Computed values

- Sc10TaGe5 in Amm2, no. 38, middle pair: LDA (remark: doubtful: it includes the strain energy of another functional's geometry) pair binding energy (negative = bound) 0.090 eV
- Ta5W4Zn, (101) film, about 13 Å thick ({510} on the underlying cubic axes), with Nb for the outermost Ta: PBEsol E_vac − EF 4.01 eV
- Zr2CuS4 in I41/amd, no. 141, Au replacing Cu, 1 in 4: HSE06 DOS within ~0.4 eV of EF 0.309 states/eV per atom
- TaRu3 in P63/mmc, (0001) surface, 4.3 Å film: v2-sregTM E_vac − EF 4.70 eV
- LaScP2, (11-20) thin film, about 12 Å thick (on the ordered crystal's own axes), with Lu for the outermost La: r2SCAN DOS within ~0.2 eV of EF 0.260 states/eV per atom
- TiNi2Al in Fm-3m, (110) surface, 6.2 Å film: SevenNet-l3i5 (machine-learned potential) surface formation energy 1.57 J/m²
- VPtS4 in C2/m, no. 12, neutral S-on-Pt antisite, 36-atom cell: r2SCAN+D3(BJ) DOS within ~0.4 eV of EF 0.262 states/eV per atom, spin polarization near the Fermi level 57.94 %, total spin moment ms of the cell 6.053 Bohr magnetons, largest on-site spin moment 1.298 Bohr magnetons
- Ta3W2Mo3 in Immm: PBEsol formation enthalpy -0.17 eV/atom
- Fe3Co4Ge2 in P-3m1: r2SCAN unit-cell parameter a 4.019 Å, c-axis length 7.474 Å
- Ga5Al2P4Sb3 in Cm, neutral Al-on-Ga antisite (site 4 of 5), 42-atom cell, from the pure elements: PET-OMat-S (machine-learned potential) energy of formation -0.08 eV
- SrSiO3 in Pna21, no. 33, (010) facet, 11.3 Å film: HLE17 calculated bandgap energy 5.13 eV
- HfIrCuAl in F-43m: PBEsol c44 61.84 GPa, Poisson's ratio (Hill) 0.398, polycrystalline P-wave velocity 4.369 km s⁻¹, isotropic aggregate VS 1.796 km s⁻¹, Debye temperature derived from elastic moduli 244.8 K
- La2Sc2Ge2N in I4/mmm, no. 139: HSEsol DOS within ~0.4 eV of EF 0.492 states/eV per atom
- NaLiPo in P4/nmm, no. 129, Zn replacing Li, 1 in 8: PBEsol substitution energy 2.01 eV
- ferroelectric LiNbO3 in R3c, no. 161, B replacing Li, 1 in 8: r2SCAN (remark: doubtful) substitution energy 3.19 eV
- Ru2NiGeSi2 in P4/mmm, no. 123, (110) facet, 6.3 Å film: vdW-DF2 (remark: doubtful: it includes the strain energy of another functional's geometry) surface formation energy 0.38 J/m²
- TiRuCoAl in F-43m, no. 216, (110) facet, 4.2 Å film: SevenNet-0 (machine-learned potential) surface formation energy 1.84 J/m²
- L12 VCo3, Ga replacing Co, 1 in 24: r2SCAN+rVV10 DOS within ~0.4 eV of EF 0.768 states/eV per atom
- CaMg2La in Fm-3m, Sc substituting for Ca, 1 in 8: BEEF-vdW DOS within ~0.4 eV of EF 0.982 states/eV per atom
- ordered Mg0.2Cd0.4Zn0.4Se in R3m, no. 160, (11-20) facet, 4.1 Å film: HSE06 calculated bandgap energy 3.18 eV
- Ba2MoO4 in I4/mmm, no. 139, (001) facet, 13.5 Å film: LDA calculated bandgap energy 0.00 eV
- Sr2Pd3AuGa4 in P-4m2, no. 115, Al replacing Ga (site 1 of 3), 1 in 16: PBEsol substitution energy -0.06 eV
- CaYPd5Ge2 in P4/mmm, no. 123: r2SCAN+SOC DOS within ~0.4 eV of EF 0.462 states/eV per atom
- TiFe2Ga in Fm-3m, no. 225: PBEsol+DMFT calculated bandgap energy 0.00 eV
- NaAlP2S6 in Fdd2, no. 43, As replacing S (site 2 of 3), 1 in 24: r2SCAN+D4 calculated HOMO-LUMO energy gap ΔEHL 1.094 eV
- RuAgCuO4 in Imma, no. 74, Co replacing Ru, 1 in 4: r2SCAN unit-cell parameter a 5.609 Å, lattice constant b 5.951 Å, c-axis length 9.871 Å, avg. dopant–NN distance (6 neighbors) 1.894 Å, volume change per atom -2.765 %
- GeTe in R-3m, sheet, 3 layers: MS1 valence band maximum below the vacuum level 4.11 eV
- NbW3Co4Ge4 in Pm, no. 6: SevenNet-0 (machine-learned potential) polycrystalline shear modulus in the Voigt-Reuss-Hill approximation 35.31 GPa, Young's modulus E in the Hill approximation 100.5 GPa, max. Γ phonon freq. (computed cell) 277.4 1/cm, Poisson's ratio (Hill) 0.423, polycrystalline P-wave velocity 4.747 km s⁻¹, isotropic aggregate VS 1.734 km s⁻¹
- CsAgTeS3 in P21/c, no. 14, Mg replacing Ag, 1 in 4: r2SCAN+rVV10 largest on-site spin moment 0.078 Bohr magnetons
- CoPdAs6 in C2/m, no. 12, (110) facet, 8.9 Å film: r2SCAN (remark: doubtful: it includes the strain energy of another functional's geometry) surface formation energy 0.91 J/m²
- TaSn2S4Se2 in Cm, no. 8: rVV10 V/N 24.4 Å³ per atom
- ordered ZnS0.125Se0.5Te0.375 in Pm, no. 6, neutral Te vacancy defect (site 2 of 3), 32-atom cell, from the pure elements: PBEsol energy of formation 2.85 eV